r²SCAN+rVV10 gives Ni₂Ta₄S₇O₅ in #38 (remark: doubtful: it includes the strain energy of another functional's geometry) an energy of mixing from NiTa2O6 and NiTa2S6 in the P42/mnm structure of 134.7 meV/atom.
PET-MAD-S 1.6 (machine-learned potential) gives Rb₂KNa₃F₆ in #5 a highest zone-centre vibration of the computed cell of 379.3 cm⁻¹.